Simulation summary

Zr8CoNi5Pd3Pb8 (R3m), (01-12) surface
functional: PBEsol
specific surface energy: 1.68 J/m2

rhombohedral Ta6Ni7Sn7 (11-23) surface (R3, #146), nonmagnetic calculation
functional: r²SCAN
specific surface energy: 1.89 J/m2

NaSbN2 (I-42d), (100) surface
functional: r²SCAN
remark: may be polar
specific surface energy: 1.21 J/m2

alpha-FeF3 (01-12) surface
functional: r2SCAN+U
specific surface energy: 0.72 J/m2

CaLuCo2C2 (P-4m2), (103) surface
functional: r²SCAN
specific surface energy: 1.75 J/m2

Zn2NCl (Pna21), (010) surface
functional: r²SCAN
specific surface energy: 0.82 J/m2

tetragonal GaTcO4 (310) surface (I4_1md, #109)
functional: r²SCAN
specific surface energy: 1.11 J/m2

orthorhombic ZnThO3 (001) surface (Pnma, #62)
functional: r²SCAN
specific surface energy: 1.25 J/m2

hexagonal Zr3O (11-20) surface (P6_222, #180)
functional: r²SCAN
specific surface energy: 1.76 J/m2

hexagonal Nb3Mn3AlSi2 (20-21) surface (P-62m, #189)
functional: r²SCAN
specific surface energy: 2.12 J/m2

trigonal ZrNb3Fe8 (10-12) surface (P3m1, #156)
functional: PBEsol
specific surface energy: 3.17 J/m2

cubic KScIn2F6 (111) surface (Fm-3m, #225)
functional: r²SCAN
remark: perhaps lowered by a distortion
specific surface energy: 0.34 J/m2

monoclinic La4SbO4I (310) surface (C2/m, #12)
functional: r²SCAN
specific surface energy: 0.63 J/m2

Fe8Al (R-3), (02-21) surface
functional: r²SCAN
specific surface energy: 2.54 J/m2

tetragonal Mn4OsIr2Ga (001) surface (I-4m2, #119)
functional: r²SCAN
specific surface energy: 2.07 J/m2

orthorhombic TaCoAs2 (100) surface (Pnma, #62), nonmagnetic calculation
functional: PBEsol
specific surface energy: 1.00 J/m2

MnRhGa (P3m1), (01-13) surface
functional: r²SCAN
specific surface energy: 1.49 J/m2

orthorhombic K2MgSiO4 (221) surface (C222_1, #20)
functional: r²SCAN
specific surface energy: 0.80 J/m2

tetragonal YFe2Ge2 (102) surface (I4/mmm, #139)
functional: r²SCAN
specific surface energy: 1.43 J/m2

orthorhombic CaMgRe2O6 (110) surface (Pmc2_1, #26)
functional: r²SCAN
specific surface energy: 1.30 J/m2

Cr2B (I4/mcm), (312) surface, no spin
functional: r²SCAN
specific surface energy: 3.79 J/m2

KSr2RuNb2O9 (P2/m), (010) surface
functional: PBEsol
specific surface energy: 1.14 J/m2

tetragonal MgHgZn2Te4 (103) surface (I-4, #82)
functional: r2SCAN+rVV10
specific surface energy: 0.51 J/m2

tetragonal CaLa2Fe3Ru3Si6 (001) surface (I-4m2, #119)
functional: r²SCAN
specific surface energy: 1.32 J/m2